At the HSE06 level, Li<sub>2</sub>Ti<sub>7</sub>Nb<sub>6</sub>O<sub>30</sub> (P3) (uniaxial [1-100] strain of -4.5%) shows a calculated energy band gap of 4.04 eV.
At the PBEsol+SOC level, PdCoAuIn (Pmmm) shows a mean density of states in a window of roughly ±0.2 eV centred on E<sub>F</sub> of 1.041 states/eV per atom, a max. atomic spin moment m<sub>s</sub> of 1.168 μ_B and a largest absolute orbital contribution to an atom's magnetic moment of 0.093 μ_B.
According to PBEsol, Cu2ZnSiS2Se2 (Fmm2) has an average electron effective mass of 0.14 m_e.
At the r2SCAN+SOC level, TaAsSe (Immm) (remark: doubtful: it includes the strain energy of another functional's geometry) shows a heat of formation of -0.61 eV per atom.